Computed values

TlCu₂SiSe₄ (space group I-42m) was studied in r2SCAN+rVV10 (remark: metallic, and in good metals electrons carry most of the heat), where its Debye mean of the sound speeds equals 1.66 km/s, its highest sound speed in any direction equals 3.82 km/s, its lowest sound speed in any direction equals 0.98 km/s, its acoustic impedance of a polycrystal equals 20.2 MRayl and its least lattice thermal conductivity at 300 K by Cahill's model equals 0.42 W/(m K).
Within r²SCAN, GaTaO4 (space group I41md) is found to have a Debye mean of the sound speeds of 4.06 km/s, a highest sound speed in any direction of 7.53 km/s, a lowest sound speed in any direction of 2.59 km/s, an acoustic impedance of a polycrystal of 55.1 MRayl and a least lattice thermal conductivity at 300 K by Cahill's model of 1.30 W/(m K).
V₂RuPd (space group P4/nmm) was studied in r²SCAN (remark: metallic, and in good metals electrons carry most of the heat), where its Debye mean of the sound speeds equals 3.26 km/s, its highest sound speed in any direction equals 6.17 km/s, its lowest sound speed in any direction equals 2.19 km/s, its acoustic impedance of a polycrystal equals 53.4 MRayl and its least lattice thermal conductivity at 300 K by Cahill's model equals 0.98 W/(m K).
Li₃Mg₅Ti₁₄Si₂O₃₂ (space group P1) was studied in r2SCAN+U, where its Debye mean of the sound speeds equals 4.72 km/s, its highest sound speed in any direction equals 8.39 km/s, its lowest sound speed in any direction equals 3.66 km/s, its acoustic impedance of a polycrystal equals 30.1 MRayl and its least lattice thermal conductivity at 300 K by Cahill's model equals 1.41 W/(m K).